r2SCAN predicts that V_P-mediated S_P diffusion in InP (path: the lowest for long-range travel, charge +2) (remark: the pair may not be bound; this method missed its lab check) has a migration volume ΔV_m = ∂E_m/∂P of 7.7 Å³, a dE_m/dε for in-plane biaxial strain, (001) plane (ε > 0 in tension, min. over orientations) of -127 meV/%, a dE_m/dε for in-plane biaxial strain, (001) plane (ε > 0 in tension, max. over orientations) of 142 meV/%, a min. dE_m/dε over orientations (uniaxial stress ∥ [110], tensile ε > 0) of -96 meV/% and a (∂E_m/∂ε)_max over orientations, uniaxial stress along [110], tension positive of 75 meV/%.